First-principles data

ScTi3C4 (Cmmm), +3% biaxial strain in the (010) plane, other dimensions held by DFT (PBE) => electronic density of states near the Fermi level (within about 0.2 eV) 0.286 states/eV per atom, strain energy 30.47 meV per atom, average in-plane stress (tensile positive) 13.84 GPa
PbHg2SnO5 (P3m1) by PBE+D3 => electronic density of states near the Fermi level (within about 0.2 eV) 0.173 states/eV per atom
TiSeTe, free-standing 2D crystal, lattice parameters set to HfSeTe values by DFT (PBE) (remark: doubtful) => electronic density of states near the Fermi level (within about 0.2 eV) 0.246 states/eV per atom
In4PAsSb2 (Cm), +3% biaxial strain in the (001) plane by DFT (PBEsol) (remark: doubtful) => electronic density of states near the Fermi level (within about 0.2 eV) 0.044 states/eV per atom
Zr2Ti3N5 (R-3m) by PW91 => electronic density of states near the Fermi level (within about 0.2 eV) 0.412 states/eV per atom
HgBa2CuO4 (P4/mmm), -3% (001) biaxial strain by BLYP => electronic density of states near the Fermi level (within about 0.2 eV) 0.086 states/eV per atom, strain energy 18.40 meV per atom, average in-plane stress (tensile positive) -5.311 GPa
CrMoN2 (P-3m1), +2.4% biaxial strain in the (0001) plane, other dimensions held by DFT-LDA (remark: doubtful) => electronic density of states near the Fermi level (within about 0.2 eV) 0.684 states/eV per atom, average band velocity magnitude at EF 4.246 10⁵ m/s, strain energy 26.67 meV per atom, average in-plane stress (tensile positive) 19.03 GPa
TiSSe (P-6m2) by PBE+D3(BJ) (remark: doubtful) => electronic density of states near the Fermi level (within about 0.2 eV) 0.355 states/eV per atom